Computed values

When [YF(OH)(H2O)6]⁺(aq) (dodecahedral geometry, singlet state) is calculated with B3LYP-D4/C-PCM with 12 explicit outer waters, the mean bond length ⟨Y–F⟩ is 2.226 angstrom, the average Y–O distance to the hydroxo ligands is 2.274 angstrom, the mean yttrium–oxygen distance for inner-sphere water ligands is 2.455 angstrom, the nHB donated to outer-shell waters is 11 and the number of hydrogen bonds accepted from outer-sphere water molecules is 6.
When [YF6]3− in water (octahedral coordination, spin singlet) is calculated with B3LYP-D4/C-PCM with 12 explicit outer waters, the mean bond length ⟨Y–F⟩ is 2.210 angstrom, the nHB donated to outer-shell waters is 0.00 and the number of hydrogen bonds accepted from outer-sphere water molecules is 12.
When the aqueous species YF5(H2O)²⁻ (octahedral coordination, spin singlet) is calculated with B3LYP-D4/C-PCM with 12 explicit outer waters, the mean bond length ⟨Y–F⟩ is 2.192 angstrom, the mean yttrium–oxygen distance for inner-sphere water ligands is 2.470 angstrom, the nHB donated to outer-shell waters is 2 and the number of hydrogen bonds accepted from outer-sphere water molecules is 11.
When aqueous [YF4(OH)(H2O)]²⁻ (octahedral, singlet) is calculated with B3LYP-D4/C-PCM with 12 explicit outer waters, the mean bond length ⟨Y–F⟩ is 2.202 angstrom, the average Y–O distance to the hydroxo ligands is 2.253 angstrom, the mean yttrium–oxygen distance for inner-sphere water ligands is 2.434 angstrom, the nHB donated to outer-shell waters is 3 and the number of hydrogen bonds accepted from outer-sphere water molecules is 11.